Computed values

## TeP2O6F2 [P-3]
r2SCAN+D3(BJ) results
harmonic mean of the directional hole effective masses: 3.147 mₑ

## rhombohedral Li3NbSe3Te [R3m, rhombohedral]
WC results
remark: doubtful
harmonic mean of the directional hole effective masses: 1.498 mₑ

## trigonal Pb2TeCl2 [P-3m1, trigonal]
DFT (LDA) results
harmonic mean of the directional hole effective masses: 0.398 mₑ
G_VRH: 15.32 GPa
Hill-averaged Young's modulus: 41.80 GPa
C11: 66.99 GPa
C12: 41.93 GPa

## CuZnHgBS4 [I-4]
BEEF-vdW results
harmonic mean of the directional hole effective masses: 0.680 mₑ
highest Γ-point phonon frequency of the simulation cell: 602.7 cm⁻¹

## monoclinic Mo3TeS2Se3 [Cm, monoclinic]
GFN1-xTB (tight binding) results
remark: doubtful: it relaxed to a cell whose proportions differ from the given one's by over 8%
harmonic mean of the directional hole effective masses: 1.118 mₑ
G_VRH: 37.55 GPa
Hill-averaged Young's modulus: 92.67 GPa
highest Γ-point phonon frequency of the simulation cell: 356.9 cm⁻¹
Poisson's ratio (Voigt–Reuss–Hill average): 0.234

## PtSeBr2 [P21/m]
r2SCAN+rVV10 results
harmonic mean of the directional hole effective masses: 1.108 mₑ

## Zn2HgAsI3 [Pm]
DFT-PBEsol results
harmonic mean of the directional hole effective masses: 0.251 mₑ
G_VRH: 8.49 GPa
Hill-averaged Young's modulus: 22.13 GPa
highest Γ-point phonon frequency of the simulation cell: 257.4 cm⁻¹
Poisson's ratio (Voigt–Reuss–Hill average): 0.303
polycrystalline longitudinal elastic wave velocity vl: 2.320 km/s

## orthorhombic Cs2V2Br5Cl [Amm2, orthorhombic]
DFT-r2SCAN results
remark: not the ground state; doubtful
harmonic mean of the directional hole effective masses: 2.988 mₑ

## rhombohedral RaSrSTe [R3m, rhombohedral]
DFT-r2SCAN results
harmonic mean of the directional hole effective masses: 0.533 mₑ

## Sr2TiPtO6 [I4/m]
DFT-r2SCAN results
remark: doubtful: two programs disagree under PBEsol
harmonic mean of the directional hole effective masses: 1.835 mₑ

## La2SeSCl2 [Pmn21]
EV93 results
harmonic mean of the directional hole effective masses: 0.817 mₑ

## monoclinic Rb4SeS5 [Cm, monoclinic]
TM results
harmonic mean of the directional hole effective masses: 2.462 mₑ

## CsCaIrH6 [F-43m]
DFT-PBEsol results
remark: doubtful: two programs disagree under PBEsol
harmonic mean of the directional hole effective masses: 7.629 mₑ
C44: -84.62 GPa

## RbTlInNbTe4 [I222]
DFT-r2SCAN results
remark: doubtful
harmonic mean of the directional hole effective masses: 0.509 mₑ

## Pb4Se2STe [Cmmm]
r2SCAN-L results
remark: doubtful
harmonic mean of the directional hole effective masses: 0.158 mₑ

## Tl2SCl6 [Fm-3m]
DFT-PBEsol results
harmonic mean of the directional hole effective masses: 1.145 mₑ
G_VRH: 10.04 GPa
Hill-averaged Young's modulus: 25.86 GPa
C11: 30.28 GPa
C12: 15.41 GPa